Q: What does DFT-r2SCAN give for thallium indium disulfide-III (P6_3/mmc, hexagonal)?
A: The √⟨u²⟩ per Cartesian component for Tl at 0 K is 0.047 Å, the √⟨u²⟩ per Cartesian component for In at 0 K is 0.042 Å and the √⟨u²⟩ per Cartesian component for S at 0 K is 0.056 Å.

Q: What does r2SCAN+U give for tetragonal FeO6TaTi (P4_2nm, tetragonal)?
A: The √⟨u²⟩ per Cartesian component for Fe at 0 K is 0.040 Å, the √⟨u²⟩ per Cartesian component for Ti at 0 K is 0.042 Å, the √⟨u²⟩ per Cartesian component for Ta at 0 K is 0.030 Å and the √⟨u²⟩ per Cartesian component for O at 0 K is 0.053 Å.

Task: estimate the DFT-r2SCAN result for BaCa2In6O12 (P-6).
Answer: √⟨u²⟩ per Cartesian component for Ba at 0 K 0.038 Å, √⟨u²⟩ per Cartesian component for Ca at 0 K 0.046 Å, √⟨u²⟩ per Cartesian component for In at 0 K 0.032 Å and √⟨u²⟩ per Cartesian component for O at 0 K 0.056 Å

Task: estimate the DFT-r2SCAN result for monoclinic F6K2NaRu (P2_1/c, monoclinic).
Answer: √⟨u²⟩ per Cartesian component for K at 0 K 0.067 Å, √⟨u²⟩ per Cartesian component for Na at 0 K 0.059 Å, √⟨u²⟩ per Cartesian component for Ru at 0 K 0.035 Å and √⟨u²⟩ per Cartesian component for F at 0 K 0.073 Å

Q: What does DFT-r2SCAN give for monoclinic ZnH2C4O4 (C2/c, monoclinic)?
A: The √⟨u²⟩ per Cartesian component for Zn at 0 K is 0.048 Å, the √⟨u²⟩ per Cartesian component for H at 0 K is 0.151 Å, the √⟨u²⟩ per Cartesian component for C at 0 K is 0.065 Å and the √⟨u²⟩ per Cartesian component for O at 0 K is 0.070 Å.

Q: What does r2SCAN+U give for ZnNiO2 (R-3m)?
A: The √⟨u²⟩ per Cartesian component for Zn at 0 K is 0.040 Å, the √⟨u²⟩ per Cartesian component for Ni at 0 K is 0.038 Å and the √⟨u²⟩ per Cartesian component for O at 0 K is 0.055 Å.

Task: estimate the DFT-r2SCAN result for NaCl-type terbium mononitride.
Answer: √⟨u²⟩ per Cartesian component for Tb at 0 K 0.030 Å and √⟨u²⟩ per Cartesian component for N at 0 K 0.057 Å

Q: What does DFT-r2SCAN give for KH4F5 (I41/a)?
A: The √⟨u²⟩ per Cartesian component for K at 0 K is 0.068 Å, the √⟨u²⟩ per Cartesian component for H at 0 K is 0.139 Å and the √⟨u²⟩ per Cartesian component for F at 0 K is 0.089 Å.

Q: What does DFT-r2SCAN give for orthorhombic AgGeRhS4 (Imma, orthorhombic)?
A: The √⟨u²⟩ per Cartesian component for Ag at 0 K is 0.044 Å, the √⟨u²⟩ per Cartesian component for Rh at 0 K is 0.032 Å, the √⟨u²⟩ per Cartesian component for Ge at 0 K is 0.041 Å and the √⟨u²⟩ per Cartesian component for S at 0 K is 0.046 Å.

Task: estimate the DFT-r2SCAN result for Pb3(PO4)2 (C2/c).
Answer: √⟨u²⟩ per Cartesian component for Pb at 0 K 0.038 Å, √⟨u²⟩ per Cartesian component for P at 0 K 0.045 Å and √⟨u²⟩ per Cartesian component for O at 0 K 0.066 Å

Task: estimate the r2SCAN+U result for rhombohedral Ba2CoLa2O12Te2 (R-3, rhombohedral).
Answer: √⟨u²⟩ per Cartesian component for Ba at 0 K 0.038 Å, √⟨u²⟩ per Cartesian component for La at 0 K 0.033 Å, √⟨u²⟩ per Cartesian component for Co at 0 K 0.040 Å, √⟨u²⟩ per Cartesian component for Te at 0 K 0.028 Å and √⟨u²⟩ per Cartesian component for O at 0 K 0.059 Å

Q: What does DFT-r2SCAN give for SrZrWO6 (P-31c)?
A: The √⟨u²⟩ per Cartesian component for Sr at 0 K is 0.043 Å, the √⟨u²⟩ per Cartesian component for Zr at 0 K is 0.039 Å, the √⟨u²⟩ per Cartesian component for W at 0 K is 0.031 Å and the √⟨u²⟩ per Cartesian component for O at 0 K is 0.058 Å.

Q: What does r2SCAN+rVV10 give for pharmacolite (CaHAsO4·2H2O)?
A: The √⟨u²⟩ per Cartesian component for Ca at 0 K is 0.050 Å, the √⟨u²⟩ per Cartesian component for H at 0 K is 0.138 Å, the √⟨u²⟩ per Cartesian component for As at 0 K is 0.039 Å and the √⟨u²⟩ per Cartesian component for O at 0 K is 0.069 Å.

Q: What does r2SCAN+rVV10 give for La2TeS2 (P-3m1)?
A: The √⟨u²⟩ per Cartesian component for La at 0 K is 0.037 Å, the √⟨u²⟩ per Cartesian component for Te at 0 K is 0.040 Å and the √⟨u²⟩ per Cartesian component for S at 0 K is 0.052 Å.

Q: What does DFT-r2SCAN give for CoNi3Si8 (Pm-3m)?
A: The √⟨u²⟩ per Cartesian component for Co at 0 K is 0.036 Å, the √⟨u²⟩ per Cartesian component for Ni at 0 K is 0.038 Å and the √⟨u²⟩ per Cartesian component for Si at 0 K is 0.045 Å.

Task: estimate the DFT-r2SCAN result for SrGaSn (P63/mmc).
Answer: √⟨u²⟩ per Cartesian component for Sr at 0 K 0.046 Å, √⟨u²⟩ per Cartesian component for Ga at 0 K 0.048 Å and √⟨u²⟩ per Cartesian component for Sn at 0 K 0.040 Å

Task: estimate the r2SCAN+U result for tetragonal MgNiO2 (P4/mmm, tetragonal).
Answer: √⟨u²⟩ per Cartesian component for Mg at 0 K 0.047 Å, √⟨u²⟩ per Cartesian component for Ni at 0 K 0.037 Å and √⟨u²⟩ per Cartesian component for O at 0 K 0.051 Å

Task: estimate the DFT-r2SCAN result for CuPt-ordered GaAlAs2 (R3m).
Answer: √⟨u²⟩ per Cartesian component for Ga at 0 K 0.043 Å, √⟨u²⟩ per Cartesian component for Al at 0 K 0.051 Å and √⟨u²⟩ per Cartesian component for As at 0 K 0.040 Å

Task: estimate the r2SCAN+rVV10 result for tetragonal AlInTe4Zn (I-4, tetragonal).
Answer: √⟨u²⟩ per Cartesian component for Zn at 0 K 0.051 Å, √⟨u²⟩ per Cartesian component for In at 0 K 0.043 Å, √⟨u²⟩ per Cartesian component for Al at 0 K 0.055 Å and √⟨u²⟩ per Cartesian component for Te at 0 K 0.042 Å

Q: What does r2SCAN+rVV10 give for orthorhombic rubidium tetrathiomolybdate (Pnma, orthorhombic)?
A: The √⟨u²⟩ per Cartesian component for Rb at 0 K is 0.057 Å, the √⟨u²⟩ per Cartesian component for Mo at 0 K is 0.042 Å and the √⟨u²⟩ per Cartesian component for S at 0 K is 0.066 Å.

Task: estimate the r2SCAN+U result for monoclinic CrMn5O8 (C2/m, monoclinic).
Answer: √⟨u²⟩ per Cartesian component for Mn at 0 K 0.040 Å, √⟨u²⟩ per Cartesian component for Cr at 0 K 0.037 Å and √⟨u²⟩ per Cartesian component for O at 0 K 0.054 Å

Task: estimate the DFT-r2SCAN result for tetragonal CuPS3 (P4_2/mnm, tetragonal).
Answer: √⟨u²⟩ per Cartesian component for Cu at 0 K 0.055 Å, √⟨u²⟩ per Cartesian component for P at 0 K 0.049 Å and √⟨u²⟩ per Cartesian component for S at 0 K 0.056 Å

Q: What does DFT-r2SCAN give for AlSiO3 (P-31m)?
A: The √⟨u²⟩ per Cartesian component for Al at 0 K is 0.042 Å, the √⟨u²⟩ per Cartesian component for Si at 0 K is 0.039 Å and the √⟨u²⟩ per Cartesian component for O at 0 K is 0.049 Å.

Q: What does DFT-r2SCAN give for Ba3NbF10 (Cmcm)?
A: The √⟨u²⟩ per Cartesian component for Ba at 0 K is 0.038 Å, the √⟨u²⟩ per Cartesian component for Nb at 0 K is 0.034 Å and the √⟨u²⟩ per Cartesian component for F at 0 K is 0.065 Å.